Calculated properties

amorphous Si₃N₄ with NH₂ and NH surface densities of 4.3 and 4.3 nm⁻², etch step (*N)Si(OH)3 + H2O(g) → *NH + Si(OH)4(g) (H2O breaking the last Si-N back bond, with a neighbouring group of the surface as the proton's relay; once the site has reacted with 2 H2O), initial coordination shell of the reacting Si: 3 O at 1.62, 1.64 and 1.64 Å plus 1 N at 1.75 Å, scissile bond 1.75 Å, supercell area 1.16 nm² / r2SCAN+rVV10 (remark: its edge-sharing tetrahedra may be unusually reactive; one patch of a glass that a learned potential made; one site of one small amorphous model; the surface is metastable, as it has a lower form) / ZPE correction to the reaction energy (separated reactants → separated products) 0.01 eV
SiH₂F* dissociation to SiH₂* + F* over Si-terminated HfSi(210) (lattice constants b < c < a) / harmonic transition-state theory on rev-vdW-DF2 (remark: this method missed its lab check on barriers) / log10 k_fwd (s⁻¹) at 200 °C 10.3 / log10 k_fwd (s⁻¹) at 300 °C 10.8 / log10 k_fwd (s⁻¹) at 400 °C 11.1 / lg(k_rev/s⁻¹) at 300 °C, site-normalised, unit coverages 6.7
a-GaZnO (Ga:Zn = 2:1), O atom (neighbours Ga at 1.85 Å (which has 4 O), Zn at 1.91 Å (5 O), Zn at 1.96 Å (4 O); 2.95 Å from the defect) at interstitial H (charge -1; as H on metal; nearest metals Ga at 1.7 Å, Zn at 1.8 Å, Ga at 2.2 Å, Zn at 3.0 Å and Ga at 3.1 Å) / r²SCAN (remark: not checked against measurements; a learned potential made the glass; usually not the lowest form at this charge; without the cell's charged background, about 0.2 eV higher per unit of positive charge; with the core hole its sign may differ) / initial-state chemical shift of the O 1s binding energy from its mean in the defect-free film -0.61 eV / O 1s binding energy shift without final-state effects, relative to the same atom in the absence of the defect -0.44 eV
reaction Al(N(CH3)2)(dmap)* → Al(N(CH3)2)* + dmap* on Al-terminated NiAl(100), dmap: 1-dimethylamino-2-propoxide / harmonic transition-state theory on optB88-vdW//rev-vdW-DF2 (remark: the same calculation in rev-vdW-DF2 missed its lab check on barriers; only an estimate, as no saddle converged) / log10 k_fwd (s⁻¹) at 200 °C 3.7 / log10 k_fwd (s⁻¹) at 300 °C 5.5 / log10 k_fwd (s⁻¹) at 400 °C 6.8 / lg(k_rev/s⁻¹) at 300 °C, site-normalised, unit coverages 5.3